According to HSE06 with spin-orbit coupling, InGaGe₂Te (Imma, orthorhombic) has an inversion energy by HSE06 (negative if inverted) of -0.59 eV.

According to HSE06 with spin-orbit coupling, SrSn₂Sb₂As₄ (P3̄m1, trigonal) has an inversion energy by HSE06 (negative if inverted) of -0.79 eV.